DFT results

Compound	Case	Method	Remark	²H quadrupole coupling C_Q (eQV_zz/h) [MHz]	η (EFG)
underdense amorphous InGaZnO4 of density 5.53 g/cm³	H atom (neighbours In at 1.81 Å (which has 4 O), In at 2.08 Å (4 O); nearest O at 2.61 and 2.72 Å) at an O vacancy holding one H (charge +1; as H on metal; the missing O was bonded to 2 In and 1 Zn; nearest metals In at 1.9 Å, In at 2.0 Å, In at 3.2 Å, Zn at 3.4 Å and In at 3.4 Å)	r²SCAN	such values missed their lab check, which had only other elements; a learned potential made the glass; includes a lasting rearrangement of the glass	0.060	0.18